C DB (C3≡C•, central C on a top-layer Si site) near the SiO₂/4H-SiC interface (polar faces, model 4), 0.9 Å into the 4H-SiC from interface 1, the Si face, (0001), of 4H-SiC against SiO2, total charge +1, reaction: C-H + H in a bond of the channel → bare C + H2
functional: HISS
remark: one path at one site in one model; the bonds that change differ from those named; the reactants have a lower arrangement; the same calculation in HSE06 missed its lab check
energy of the initial state relative to the neutral dangling bond alone, H2 in the gas and a hole at the valence edge of 4H-SiC: -2.63 eV